ωB97M-V//ωB97X-D3(BJ) gives the gas-phase dissociative electron attachment e⁻ + RhMe(CO)3 → Rh(CO)3⁻ + CH3 (remark: not checked against measurements) a thermochemical threshold energy at 0 K of 0.26 eV.
CCSD(T)//ωB97X-D3(BJ) predicts that the CClI⁺ + I + 2e⁻ channel in electron ionization of gaseous CClI2 (remark: not checked against measurements) has a thermochemical threshold energy at 0 K of 10.30 eV.
B2GP-PLYP-D3(BJ)//ωB97X-D3(BJ) predicts that the gas-phase dissociative electron attachment e⁻ + PGMEA → CH3OCH2CH(CH3)OCO⁻ + CH3 (parent molecule: 1-methoxy-2-propyl acetate) (remark: not checked against measurements) has a thermochemical threshold energy at 0 K of 2.53 eV.
ωB97M-V//ωB97X-D3(BJ) gives the IrF5⁺ + F + 2e⁻ channel in electron ionization of gaseous IrF6 (remark: not checked against measurements) a thermochemical threshold energy at 0 K of 15.12 eV.
r2SCAN-D4//ωB97X-D3(BJ) predicts that the gas-phase dissociative electron attachment e⁻ + Mg(NMe2)(OH) → Mg(NMe2)⁻ + OH (remark: not checked against measurements) has a thermochemical threshold energy at 0 K of 3.38 eV.
ωB97M-V//ωB97X-D3(BJ) predicts that the formation of the SnCl3⁺/NCO⁻ ion pair in electron collisions with free SnCl3(NCO) molecules (remark: not checked against measurements) has a thermochemical threshold energy at 0 K of 8.66 eV.
ωB97M-V//ωB97X-D3(BJ) predicts that the gas-phase dissociative ionization e⁻ + SiCl3(StBu) → SiCl2(StBu) + Cl⁺ + 2 e⁻ (remark: not checked against measurements) has a thermochemical threshold energy at 0 K of 17.67 eV.
PBE0-D3(BJ)//ωB97X-D3(BJ) predicts that the gas-phase ion-pair formation e⁻ + SiI → Si⁺ + I⁻ + e⁻ (remark: not checked against measurements) has a thermochemical threshold energy at 0 K of 8.36 eV.
ωB97M-V//ωB97X-D3(BJ) gives the gas-phase dissociative ionization e⁻ + Ru(Me-amd)(CO) → Ru(CO)⁺ + Me-amd + 2 e⁻ (Me-amd: N,N'-dimethylacetamidinato) (remark: not checked against measurements) a thermochemical threshold energy at 0 K of 10.82 eV.
ωB97M-V//ωB97X-D3(BJ) predicts that the gas-phase dissociative ionization e⁻ + RhCp → Rh⁺ + Cp + 2 e⁻ (remark: not checked against measurements; an atom's spin-orbit lowering may be too small) has a thermochemical threshold energy at 0 K of 10.41 eV.
B2GP-PLYP-D3(BJ)//ωB97X-D3(BJ) gives the dissociative (e,2e) ionization of gas-phase Si(SiH3) to Si⁺ and neutral SiH3 (remark: not checked against measurements) a thermochemical threshold energy at 0 K of 10.46 eV.
ωB97M-V//ωB97X-D3(BJ) predicts that the reaction MoO(NH2)2(g) + e⁻ → MoO(NH2)(g) + NH2⁺(g) + 2e⁻ (remark: not checked against measurements; a ground state's spin is unsure) has a thermochemical threshold energy at 0 K of 14.81 eV.
CCSD(T)//ωB97X-D3(BJ) predicts that the gas-phase dissociative electron attachment e⁻ + PMe2(NHMe) → PMe(NHMe) + CH3⁻ (remark: not checked against measurements) has a thermochemical threshold energy at 0 K of 2.88 eV.
r2SCAN-D4//ωB97X-D3(BJ) gives the reaction MnH(CO)(g) + e⁻ → MnH(g) + CO⁺(g) + 2e⁻ (remark: not checked against measurements; a ground state's spin is unsure) a thermochemical threshold energy at 0 K of 14.96 eV.
CCSD(T)//ωB97X-D3(BJ) gives I atom elimination from GaHI2 upon gas-phase electron capture to leave the GaHI⁻ anion (remark: not checked against measurements) a thermochemical threshold energy at 0 K of 0.79 eV.
CCSD(T)//ωB97X-D3(BJ) gives the gas-phase ion-pair formation e⁻ + MePO3H2 → PO(OH)2⁻ + CH3⁺ + e⁻ (parent molecule: methylphosphonic acid) (remark: not checked against measurements) a thermochemical threshold energy at 0 K of 11.38 eV.